Calculated properties

* rubidium potassium hydride Rb3K5H8 in R-3m: r²SCAN heat capacity per unit mass at constant volume and 298 K 0.662 J g⁻¹ K⁻¹
* Na2BO2(OH) in Pnma: r²SCAN formation energy from the elements -2.0 eV/atom
* barium rhodium hafnium oxide Ba3Rh2HfO9 in P-3m1: r²SCAN rms displacement of O along c at 298 K 0.087 Å, rms vibrational amplitude of oxygen in a direction perpendicular to c at 298 K 0.090 Å
* bismuth magnesium oxide BiMgO3 in P2_1/c, holes in the valence band: r2SCAN + spin-orbit coupling maximum PF/τ at 300 K 14 ×10¹⁰ W/(m K² s), maximum PF/τ at 600 K 23 ×10¹⁰ W/(m K² s), maximum PF/τ at 900 K 26 ×10¹⁰ W/(m K² s)
* NaErO2 in R-3m, at 300 K: r²SCAN frequency at which the normalised accumulated lattice thermal conductivity for 100 nm crystallites reaches 50% 105 cm^-1, frequency at which the normalised accumulated lattice thermal conductivity for 100 nm crystallites reaches 90% 197 cm^-1
* yttrium copper oxide YCu2O4 in I4_1/a: r²SCAN nearest-neighbour Cu–O distance 1.87 Å, nearest-neighbour Y–O distance 2.37 Å
* PtGeS3 in C2/m, holes in the valence band: HSE06 + spin-orbit coupling thermopower at 600 K for a doping level of 1e+18 cm⁻³ 598 uV/K, thermopower at 600 K for a doping level of 1e+19 cm⁻³ 401 uV/K, thermopower at 600 K for a doping level of 1e+20 cm⁻³ 209 uV/K, thermopower at 600 K for a doping level of 1e+21 cm⁻³ 69 uV/K
* Cu2HgGeSe3S in Cm: r²SCAN mean on-site force constant Φii of Cu 61 N/m, mean on-site force constant Φii of Hg 63 N/m, mean on-site force constant Φii of Ge 190 N/m, mean on-site force constant Φii of Se 128 N/m, mean on-site force constant Φii of S 137 N/m
* Pt2SeS in P-4m2, at 300 K: r²SCAN intragranular κ_lat along the a axis (grain size 100 nm) 17 W m-1 K-1, κL along b in a single 100 nm grain 17 W m-1 K-1, κL ∥ c (within one 100 nm grain) 15 W m-1 K-1
* lutetium ruthenium oxide Lu5Ru2O12 in C2/m: r²SCAN largest phonon frequency in the Brillouin zone 834 cm^-1, average phonon frequency 342 cm^-1, Debye characteristic temperature from the first moment of the phonon spectrum 656 K, largest phonon DOS gap 19 cm^-1, zero-point energy 63.6 meV atom⁻¹, heat capacity per unit mass at constant volume and 298 K 0.291 J g⁻¹ K⁻¹
* SrAl2Sb2 in R-3m: HSE06 + spin-orbit coupling intrinsic Seebeck coefficient at 300 K with DOS scattering 464 uV/K, intrinsic Seebeck coefficient at 600 K with DOS scattering 243 uV/K, intrinsic Seebeck coefficient at 900 K with DOS scattering 169 uV/K
* VMo2Se2S4 in P3m1: r2SCAN+rVV10 (remark: has imaginary modes) softest phonon mode frequency (negative if unstable) -12 cm^-1